Computed values

Q: What does r²SCAN+rVV10 give for a free-standing (011) film of 8 cation layers cut from monoclinic (P21/c) ZrO2 (with 1 × (O added as a peroxide) on each face per 38 Å² cell) (remark: not checked against measurements)?
A: The expansion (+) or contraction (−) of the 1–2 cation layer spacing relative to bulk (numbering starts at the outermost layer, both faces averaged) is -9.6 %, the expansion (+) or contraction (−) of the 2–3 cation layer spacing relative to bulk (numbering starts at the outermost layer, both faces averaged) is 2.1 %, the expansion (+) or contraction (−) of the 3–4 cation layer spacing relative to bulk (numbering starts at the outermost layer, both faces averaged) is -0.5 % and the expansion (+) or contraction (−) of the 4–5 cation layer spacing relative to bulk (numbering starts at the outermost layer, both faces averaged) is 0.3 %.

Task: estimate the r²SCAN+rVV10 result for an isolated slab with 7 metal-atom layers built from bulk P42/nmc HfO2 in the (110) orientation (pristine surface, fixed symmetry, indexed using lattice parameters 3.6, 3.6 and 5.2 Å) (remark: this method missed its lab check; keeps its phase only while its symmetry is held).
Answer: expansion (+) or contraction (−) of the 1–2 cation layer spacing relative to bulk (numbering starts at the outermost layer, both faces averaged) 2.6 %, expansion (+) or contraction (−) of the 2–3 cation layer spacing relative to bulk (numbering starts at the outermost layer, both faces averaged) 1.3 % and expansion (+) or contraction (−) of the 3–4 cation layer spacing relative to bulk (numbering starts at the outermost layer, both faces averaged) 0.6 %